Simulation summary

| compound | space group | method | frequency of the most intense Raman mode [cm⁻¹] | area percentage of the strongest Raman peak | scattering efficiency per unit path length and solid angle of the strongest Raman peak [×10⁻⁹ per cm per sr] | total Raman scattering efficiency S [×10⁻⁹ per cm per sr] | mean ε∞ |
|---|---|---|---|---|---|---|---|
| MgGaAlSe4 | I-4 | r2SCAN+rVV10 and r2SCAN | 134 | 51 | 1400 | 2700 | 5.47 |
| Bi2SSe2 | R3m | r2SCAN+rVV10 and r2SCAN | 242 | 26 | 23000 | 89000 | 14.22 |